{"compound": "Ti3HfCN3", "space_group": "R3m, No. 160", "system": "Bi substitutional on Hf, site fraction 1/4", "method": "DFT (PBEsol)", "substitution energy E_sub [eV]": 8.1}
{"compound": "CsRbAgSbCl6", "space_group": "F-43m, No. 216", "system": "Zn substitutional on Sb, site fraction 1/4", "method": "PET-MAD-S 1.6+D3(BJ) (machine-learned potential)", "substitution energy E_sub [eV]": -1.1}
{"compound": "TaWCo6", "space_group": "P4/mmm, No. 123", "system": "Nb substitutional on W, site fraction 1/4", "method": "DFT (PBEsol)", "substitution energy E_sub [eV]": -0.5}
{"compound": "IrPtNi2Si4", "space_group": "Pm", "system": "Al substituting for Ni (site 2 of 2), 1 in 8", "method": "DFT-LDA", "remark": "doubtful: it includes the strain energy of another functional's geometry", "substitution energy E_sub [eV]": 1.6}
{"compound": "La5Pb3", "space_group": "P6_3/mcm, No. 193", "system": "Al substitutional on Pb, site fraction 1/12", "method": "DFT (PBE)", "substitution energy E_sub [eV]": 1.1}
{"compound": "Hf2CN", "space_group": "R-3m, No. 166", "system": "S substitutional on N, site fraction 1/7", "method": "DFT (PBE)", "substitution energy E_sub [eV]": 2.1}
{"compound": "YSc2N3", "space_group": "C2/m, No. 12", "system": "Ti substitutional on Sc (site 1 of 3), site fraction 1/8", "method": "PET-OMat-S (machine-learned potential)", "substitution energy E_sub [eV]": 0.5}
{"compound": "SnSiGe2", "space_group": "R3m, No. 160", "system": "Ga substitutional on Sn, site fraction 1/7", "method": "DFT (PBEsol)", "substitution energy E_sub [eV]": -0.1}
{"compound": "Sc3GaN4", "space_group": "R-3m, No. 166", "system": "Co substitutional on Ga, site fraction 1/4", "method": "MACE-MPA-0 (machine-learned potential)", "substitution energy E_sub [eV]": 1.5}
{"compound": "TaNb3N4", "space_group": "P-6m2, No. 187", "system": "Sn substitutional on Nb, site fraction 1/9", "method": "PET-MAD-S 1.6 (machine-learned potential)", "substitution energy E_sub [eV]": 5.0}
{"compound": "NbNiSi", "space_group": "F-43m, No. 216", "system": "Hf substitutional on Nb, site fraction 1/8", "method": "DFT (PBE)", "substitution energy E_sub [eV]": -1.3}
{"compound": "Zr2Pt3S2Se8", "space_group": "P-3m1, No. 164", "system": "P substitutional on S, site fraction 1/6", "method": "PBE+D3(BJ)", "substitution energy E_sub [eV]": 1.8}